Within DFT-r2SCAN, Nb2GaB in No. 8 is found to have a computed energy gap of 0.00 eV.